Computed values

Si(111), with one H on each top Si atom, then modified (added H: 10.4 per nm²), recoil ejection of SiH2 from the surface, kick along the outward normal to the group SiH2 as a whole, which has 2 Si-Si bonds to the surface and whose Si lies 1.48 Å below the highest atom, 1.15 nm² cell at 0 K
functional: r2SCAN
remark: Bader's method divides the host's own bonds unreliably
net Bader charge of the kicked silicon atom prior to recoil: 1.36 e
average QTAIM charge of the Si atoms directly bonded to it before the impulse: 0.49 e